Simulation summary

[r2SCAN+rVV10] a free-standing (001) film of 6 cation layers cut from β (C2/m) Ga2O3, indexed on a 12.2 × 3.0 × 5.8 Å cell, 2×1 cell, with 2 H2O taken up on each face per 37 Å² cell (remark: not checked against measurements): mean bond distance from surface O to its 3 nearest-neighbor cations = 1.86 Å, mean Bader charge of 3-coordinate oxygen at the surface = -1.29 e, mean bond distance from surface O to its 4 nearest-neighbor cations = 2.01 Å, mean Bader charge of 4-coordinate oxygen at the surface = -1.32 e, ⟨dM–OH⟩ for 1-coordinate surface OH = 1.83 Å, average net charge from Bader analysis of surface OH coordinated to 1 metal center = -0.66 e